* K4Bi3SbS4Se4 [Cm, monoclinic]: r²SCAN (remark: doubtful: it includes the strain energy of another functional's geometry) formation energy referenced to the Cm phases of KBiSSe and KSbSSe 1.859 meV atom⁻¹
* K4BiSb3S4Se4 [Cm, monoclinic]: TM (remark: doubtful: it includes the strain energy of another functional's geometry) formation energy referenced to the Cm phases of KBiSSe and KSbSSe 2.286 meV atom⁻¹